Computed values

hexagonal 4H-SiC with Al at a doping level of 10^20.1 cm⁻³ (growth conditions: 2200 °C, anion share 1) was studied in VASP (PBEsol with hybrid band edges), where its log10 of the holes per cm³ equals 17.72, its acceptor level equals 0.354 eV, its log10 of the compensating charge per cm³ equals 17.64 and its supersaturation equals -0.206 eV.